crystal; system; method; remark; N 1s binding energy (referenced to the vacuum level of the adsorbate-free surface, calibrated to one measured line) [eV]; N 1s chemical shift referenced to the substrate's own N 1s line [eV]; N 1s initial-state shift vs. the substrate line [eV]; ΔBE_final(N 1s) vs. substrate peak [eV]
β-Si3N4(0001) (6.0 NH2/nm², 6.0 NH/nm²); "surface N atom (bonded to 2 H and Si, and to In of the adsorbate; donating an H bond to N; level with the adsorbate-free surface's top heavy atom) beside the adsorbed product of the step N-H* + InMe3 → N-InMe2* + CH4, θ = 0.67 nm⁻²"; r²SCAN ΔSCF on r²SCAN+rVV10 geometries; "its lab check passed, but had no case like this; the product may have lower forms"; 402.52; 2.10; 1.43; 0.67